a single Bi adatom on bare TiC(100) | transition-state theory on rev-vdW-DF2 with r2SCAN+rVV10's prefactor (remark: the same calculation in r2SCAN+rVV10 missed its lab check on barriers) | rate per path of hopping in the easiest direction (25 °C) 2.4e+09 s⁻¹ | rate per path of hopping in the easiest direction (100 °C) 9.3e+09 s⁻¹ | rate per path of hopping in the easiest direction (250 °C) 4.4e+10 s⁻¹ | rate per path of hopping in the easiest direction (400 °C) 1e+11 s⁻¹